Simulation summary

Formula & Symmetry & System & Method & Remark & Result \\
\hline
TiVSnS$_6$ & R3 & - & r2SCAN+D3(BJ) & - & formation energy from the elements -0.97 eV/atom \\
MnFe$_2$Ni$_3$(010) slab & Amm2 & 3.4 Å film & LDA & - & density of electronic states g(E) within roughly 0.2 eV on either side of the Fermi level 1.146 states/eV per atom; spin polarisation in the vicinity of the Fermi level -64.02 %; maximum atom-resolved spin moment 3.985 μ_B \\
Y$_3$Sc$_3$In$_2$N$_8$ & P2/m & neutral N vacancy (next to 1 In, 2 Sc and 3 Y), 32-atom cell & HSE06 & - & calculated largest spacing between adjacent energy levels near the Fermi level 1.065 eV; calculated energy gap between occupied and unoccupied states 0.000 eV \\
Ca$_2$Ni$_3$CuGa$_4$ & P-4m2 & neutral Cu-on-Ga antisite (site 3 of 3), 30-atom cell, from the pure elements & PET-OMat-S (machine-learned potential) & - & formation energy 0.98 eV \\
In$_2$Ga$_4$Te$_3$SSe$_2$ & Cm & - & HSE06+D3(BJ) & - & calculated band gap 1.83 eV \\
Zn$_2$Hg$_2$S$_3$Se & Pm & - & SevenNet-l3i5 (machine-learned potential) & - & B$_0$ 54 GPa \\
Ta$_2$Mo(100) slab & C2/m & 8.0 Å film & HSE06 & - & calculated band gap 0.00 eV \\
InGa$_2$P$_3$ & C2 & - & HSE06 & - & formation energy from the elements -0.44 eV/atom \\
Mo$_5$Ge$_3$ & C2/c & Pb incorporated on the Mo sublattice (6-fold site), 1 in 20 & optB88-vdW & - & density of electronic states g(E) within roughly 0.4 eV on either side of the Fermi level 0.718 states/eV per atom \\
LaNb$_2$Al$_4$(100) slab & I4/mmm & 7.0 Å film & r2SCAN+SOC & - & density of electronic states g(E) within roughly 0.2 eV on either side of the Fermi level 0.695 states/eV per atom \\
tetragonal BaTiO$_3$ & - & Sc incorporated on the Ti sublattice, 1 in 8 & revM06 & doubtful & net spin magnetic moment per cell 0.500 μ_B; maximum atom-resolved spin moment 0.087 μ_B \\
RbSO4F & P-1 & - & r2SCAN & - & length of lattice vector a 5.502 Å; cell length b 5.557 Å; c-axis length 7.538 Å \\
Pd$_3$AuZn$_4$ & P4/mmm & Hg incorporated on the Au sublattice, 1 in 4 & r2SCAN & - & substitutional energy 0.76 eV \\
SrMgAlSn$_2$ & I-4m2 & - & vdW-DF-C09 & - & density of electronic states g(E) within roughly 0.4 eV on either side of the Fermi level 0.351 states/eV per atom \\
Zr$_4$NbC$_5$ & R-3m & N incorporated on the C sublattice (site 1 of 3), 20% N & PBEsol+DMFT & - & maximum long-time d-shell magnetic moment in the paramagnetic phase 0.000 μ_B; largest instantaneous d-electron local moment 1.651 μ_B \\
Y4CTe2 & C2/m & (001) surface, 21.8 Å film & HSE06 & - & calculated band gap 0.00 eV \\
In$_3$Ga$_2$As$_2$Sb$_3$ & R3m & N incorporated on the As sublattice (next to 4 In), 1 in 8 & LDA & doubtful: it includes the strain energy of another functional's geometry & substitutional energy 1.25 eV \\
Ca$_5$Ag$_4$Zn & - & (101) slab, about 7 Å thick ({510} on the underlying cubic axes), with Li for the outermost Ag & HSE06 & - & density of electronic states g(E) within roughly 0.2 eV on either side of the Fermi level 0.611 states/eV per atom \\
HfTi$_4$N$_4$(001) slab & I4/m & 6.3 Å film & HSE06 & - & workfunction 2.46 eV \\
Ni$_{15}$SiAl$_{16}$ & Fm-3m & - & TM & - & density of electronic states g(E) within roughly 0.4 eV on either side of the Fermi level 0.377 states/eV per atom \\
In$_2$S$_2$Te & I4$_1$md & P incorporated on the S sublattice, 1 in 12 & r2SCAN+D3(BJ)-ATM & doubtful: it includes the strain energy of another functional's geometry & substitutional energy 2.41 eV \\
In$_2$Ga$_2$Al$_3$Sb$_7$ & P1 & neutral Ga-on-In antisite (site 1 of 2), 28-atom cell, from the pure elements & r2SCAN+D3(BJ)-ATM & doubtful: it includes the strain energy of another functional's geometry & formation energy 0.08 eV \\
CsRb$_2$Cr$_3$Se$_6$ & Cm & - & mBEEF & - & total magnetic moment per atom 0.75 μB/atom \\
La$_2$NiZnO$_6$(11-20) slab & R-3 & 11.0 Å film & PBEsol & - & electron affinity (EA) 5.58 eV \\